When the reaction H* + H* → H2(g) (recombinative desorption; both atoms leave one Si atom) with both atoms from the first of two neighbouring top atoms that aren't dimerised (SiH-H and SiH-H) on biaxially strained H-covered Si(001)-(2×1), ε = −3.0% (2.22 nm² cell) is calculated with transition-state theory on ωB97M-V//r2SCAN+rVV10 with a CCSD(T) cluster correction (remark: r2SCAN+rVV10 missed its lab check on barriers), the log10[k(400 °C)/s⁻¹] is -1.3, the log10[k(600 °C)/s⁻¹] is 2.5, the log10[k(800 °C)/s⁻¹] is 4.8 and the log10[k(1000 °C)/s⁻¹] is 6.4.
When the reaction O-H* + O-Si(nPr)Cl2* → (O)2Si(nPr)Cl* + HCl (later ligand exchange; following O-H* + Si(nPr)Cl3 → O-Si(nPr)Cl2* + HCl; the grafted Si is bonded to one O of the surface) on non-crystalline SiO$_{2}$ with 4.1 surface OH per nm² (1.45 nm² cell) is calculated with transition-state theory on HSE06-D3(BJ)//r2SCAN+rVV10 (remark: r2SCAN+rVV10 missed its lab check on barriers; a higher saddle may lie on the way; one patch of a glass that a learned potential made), the log10[k(100 °C)/s⁻¹] is -6.4, the log10[k(200 °C)/s⁻¹] is -2.6, the log10[k(300 °C)/s⁻¹] is -0.1 and the log10[k(400 °C)/s⁻¹] is 1.6.